First-principles data

At the PBE level, Zn6CN2Te (space group No. 31) (under biaxial strain of +1.2% in the (100) plane) shows a longest Zn bond length in the first coordination shell of 2.058 Å and a (100) out-of-plane strain of -0.780 %.